Bi2Ca2SrBaS [#42] by PBEsol => reciprocal of the direction-averaged inverse hole effective mass 0.387 m_0, mixing enthalpy with respect to I4/mmm Sr2Ca2Bi2S and I4/mmm Ba2Ca2Bi2S 1.260 meV per atom
2H-NbS2 [P63/mmc], P substituting for S, 6.25% P by HSE06+D3(BJ) (remark: doubtful: the cells may differ in a second way, such as a distortion that only some of them made, so their differences needn't come from the stated change) => average DOS within approximately ±0.4 eV of the Fermi level 0.376 states/eV per atom
Al2Zn3Te6 [#146], neutral point defect V_Al (site 2 of 2), 33-atom cell by HSE06 => calculated widest band gap in the vicinity of the Fermi level 1.821 eV, calculated energy gap between occupied and unoccupied states 0.000 eV, M_tot per cell 1 μB, largest on-site spin moment 0.157 μB
AgCsF3 [#140] by PBEsol => formation enthalpy -1.9 eV atom⁻¹
CaScPt2Ga2 [P-3m1] by PBEsol => average DOS within approximately ±0.2 eV of the Fermi level 0.567 states/eV per atom, isotropic shear modulus μ (Hill approximation) 33.36 GPa, polycrystalline Young's modulus (Hill) 88.47 GPa, elastic stiffness constant C11 190.3 GPa, elastic stiffness constant C12 109.3 GPa, elastic stiffness constant C13 52.69 GPa
Sn4ZrS7Se3 [#156] by DD-r²SCANH => calculated widest band gap in the vicinity of the Fermi level 1.528 eV, calculated energy gap between occupied and unoccupied states 1.528 eV
AlW2NbN4 [#6], neutral point defect V_N (site 1 of 4), 32-atom cell, from the pure elements by r2SCAN => ΔE_f 2.1 eV
Ga7P5As2 [#44] by r2SCAN => unit-cell parameter a 3.897 angstrom, lattice parameter b 27.30 angstrom, length of lattice vector c 5.509 angstrom
Ta4Se5S3 [#8] by LDA (remark: doubtful: it includes the strain energy of another functional's geometry) => formation enthalpy -1.0 eV atom⁻¹
Sn2Pb5S7 [#2], neutral point defect V_Pb (site 2 of 3), 28-atom cell by PBEsol => average outward relaxation of the first-neighbor shell around the defect 0.095 angstrom, maximum host-atom displacement 0.204 angstrom
Pd3CaGe2 [#194], neutral point defect V_Pd (7-fold site), 36-atom cell by MVS => average DOS within approximately ±0.4 eV of the Fermi level 0.427 states/eV per atom
Cd6Zn6S9TeSe2 [P31m] by r2SCAN => formation enthalpy -0.8 eV atom⁻¹
Al4CuCo2Ru [#12], point defect Mn_Co, 1 in 8 by PBEsol => average DOS within approximately ±0.4 eV of the Fermi level 0.483 states/eV per atom
HgK2SeTe [#11] by PBEsol => reciprocal of the direction-averaged inverse hole effective mass 0.292 m_0, isotropic shear modulus μ (Hill approximation) 5.28 GPa, polycrystalline Young's modulus (Hill) 14.17 GPa, Poisson's ratio (Voigt–Reuss–Hill average) 0.341, v_L (polycrystal) 2.235 km/s
Ta2Se3 [#11], (010) face, 6.7 Å film by HSE12 (remark: doubtful: it includes the strain energy of another functional's geometry) => surface energy γ 0.8 J/m2
HfTiZnN [Cmcm] by SOGGA11 => calculated energy band gap 0.0 eV
nickelous carbonate [#167], neutral point defect C_i, 40-atom cell, from the pure elements by PBEsol (remark: not the ground state; doubtful: the cell isn't fully relaxed) => ΔE_f 4.3 eV
AgNCO [#63], point defect Si_O, 12.5% Si by r²SCAN+rVV10 => unit-cell parameter a 3.751 angstrom, lattice parameter b 10.87 angstrom, length of lattice vector c 5.797 angstrom, average distance from the dopant atom to the nearest neighboring atom 1.735 angstrom, ΔV/V (per-atom volumes) 3.264 %
MgCd4S3TeSe [#8] by HSE06 => formation enthalpy -0.8 eV atom⁻¹
BaCa2MgSi2O8 [P-3] by GW (G₀W₀@r²SCAN) => calculated widest band gap in the vicinity of the Fermi level 7.549 eV, calculated energy gap between occupied and unoccupied states 7.549 eV
CdHg3ZnSe5 [Imm2] by Stillinger-Weber (force field) => lowest optical phonon frequency at Γ (imaginary shown as negative) 36.65 cm⁻¹
W3Ti [#225], (110) face, 6.7 Å film by mBEEF => electron work function 4.8 eV
CuH6N2Br [C2/c], Pb substituting for Cu, 1 in 4 by r²SCAN+rVV10 => energy of substitution 0.7 eV
AlCd2AgO4 [#121], (100) face, 10.1 Å film by LDA => IP 6.8 eV
Ga4InAs4Sb [#8], (010) face, 8.2 Å film by HSE06 => calculated energy band gap 1.6 eV
La4PtPd3 [Pmm2], neutral Pd-on-Pt antisite, 32-atom cell, from the pure elements by r2SCAN => ΔE_f 0.9 eV
B19 VPt [Pmma] by PBEsol => formation enthalpy -0.6 eV atom⁻¹
InAuSc [#187], (11-20) face, 4.7 Å film by r²SCAN+SOC (remark: doubtful: it includes the strain energy of another functional's geometry) => surface energy γ 1.1 J/m2
ZrMoGe [Pnma], (100) surface, 3.5 Å film by HSE06 (remark: doubtful: it includes the strain energy of another functional's geometry) => surface energy γ 2.6 J/m2
MoFeNi14 [P4/mmm] by PBEsol => average DOS within approximately ±0.4 eV of the Fermi level 1.386 states/eV per atom, spin polarization P close to the Fermi level -33.40 %, largest on-site spin moment 2.889 μB
Ca3PbAg4Bi4 [Cm] by r2SCAN (remark: doubtful: it includes the strain energy of another functional's geometry) => formation enthalpy -0.5 eV atom⁻¹
pyrite PdN2 [Pa-3], (001) surface, 7.3 Å film by mBEEF (remark: doubtful: it includes the strain energy of another functional's geometry) => surface energy γ -1.1 J/m2